Computed values

* WTiSi2 [#187], (010) facet, 8.9 Å film: GGA-PBE workfunction 3.84 eV
* B2 NiMn, (110) facet, 8.1 Å film: GGA-PBEsol workfunction 4.69 eV
* Pt2Cu2TeS3 [#139]: r²SCAN ρ 9.232 g/cm³, mean distance to the closest neighbouring atom 2.510 Å, a-axis length 5.088 Å, unit cell dimension c 10.30 Å, average bond length from Te to its 6 closest atoms 2.595 Å, average bond length from S to its 6 closest atoms 2.542 Å
* In2GaAsSb2 [#44], (010) facet, 13.3 Å film: HSE06+D3(BJ) conduction band minimum below the vacuum level 4.19 eV